Calculated properties

According to MACE-MPA-0 (machine-learned potential), ordered Mg0.5Zn0.5O [P3m1] ((0001) biaxial strain, ε = +0.5%) has a lowest ω_opt(Γ) (< 0 if imaginary) of 129.2 cm-1.